crystal & theory & remark & result \\
\hline
P63/mmc Nb4AlC3(0001) on P31c Si3N4(10-10) & r²SCAN+rVV10 with HSE06 band edges & this method failed a lab check: a barrier's change between two metals on one substrate & electron barrier 3.74 eV; hole barrier 2.40 eV \\
lanthanum oxyorthosilicate (100) covered by lead(111) & r²SCAN+rVV10 & this method failed a lab check: a work of adhesion's change between two substrates & work of separation 0.61 J/m²; work of adhesion (at most twice the metal's surface energy) 0.61 J/m²; contact angle 72 degrees \\
crystalline Mo₃V/a-Al₂O₃ gate stack, interfacial oxygen 4.5 nm⁻² & DFT (r2SCAN) & a learned potential made the glass & work function of the parted electrode 5.168 eV; unrelaxed work of separation 2.495 J/m² \\
Pt3Ga on N-terminated diamond(001) & r²SCAN with HSE06 band edges & this method failed its lab check & electron barrier 3.23 eV; hole barrier 2.07 eV \\
P-3m1 Ho2O2Se(0001) on Fm-3m CaF2(111) & r²SCAN+rVV10 with HSE06 band edges & 4f levels left out & valence offset (film less substrate) 4.98 eV; conduction offset (film less substrate) -1.55 eV \\
monolayer MoSSe (S side down) on RuAl(110) & r²SCAN+rVV10 & - & unrelaxed work of separation 1.649 J/m²; spacing 2.249 Å; work function of the contact 4.835 eV; change of vacuum level on adding the sheet -0.562 eV \\
corundum-structured alumina(0001) covered by niobium(110) & r²SCAN+rVV10 & - & spacing 2.06 Å \\
LaOs₂ on a 4H-SiC(000-1) substrate & r²SCAN with HSE06 band edges & this method failed its lab check & electron barrier 1.33 eV; hole barrier 1.80 eV \\
gallium arsenide/Ge₀.₉₀₆₂₅Sn₀.₀₉₃₇₅ heterojunction, coherently strained to (110)-oriented GaAs & HSE06 + SOC & this method failed a lab check: barrier for electrons & electron barrier from the first layer into the second -0.144 eV \\
Ti₅Si₄(001)/Sr₄P₂O(001) junction & r²SCAN+rVV10 & - & shortest distance across 2.48 Å; interface dipole 1.49 eV \\
lead hafnate/La₀.₅Bi₀.₅In₀.₅Lu₀.₅O₃ heterojunction, coherently strained to (001)-oriented La₀.₅Bi₀.₅In₀.₅Lu₀.₅O₃ & a dielectric-dependent hybrid + SOC & - & hole barrier from the first layer into the second 0.091 eV; calculated first layer's gap 3.246 eV; calculated second layer's gap 4.115 eV \\
C2/m Ni3Sn4(001) on Pa-3 MgSe2(100) & r²SCAN+rVV10 & this method failed a lab check: work of separation & work of separation 0.86 J/m² \\
AgMo on amorphous ZrO2 & DFT (r2SCAN) & a learned potential made the glass; this method failed a lab check: effective work function on HfO₂ & effective work function 3.996 eV \\
crystalline TaTiN₂/a-ZrO₂ gate stack, interfacial oxygen 2 nm⁻² & DFT (r2SCAN) & a learned potential made the glass & work function of the parted electrode 4.565 eV; unrelaxed work of separation 3.558 J/m² \\
hafnium disulfide/magnesium thioaluminate van der Waals heterostructure & HSE06 with r²SCAN's spin-orbit shift & - & calculated lower sheet's gap 3.018 eV; calculated upper sheet's gap 2.007 eV \\
I4mm Pb2ZrTiO6(110) [perovskite (100)] on Fm-3m NiO(100) & r²SCAN+rVV10 with HSE06 band edges & - & valence offset (film less substrate) -0.34 eV \\